Simulation summary

unsupported 6-cation-layer (010) slab cleaved from ferroelectric o-Hf₀.₅Zr₀.₅O₂ (Pca21), polar axis c, Hf and Zr in alternate planes, 2×1 cell, bare, doped with 1 Ti for Hf per 53 Å² cell, dopants in the middle layers | LDA on r2SCAN+rVV10 geometries (remark: not checked against measurements) | solution energy (taking up rutile TiO2 and giving off monoclinic HfO2) 0.188 eV per Ti | magnitude of the change on doping in the vacuum-level step 0.20 eV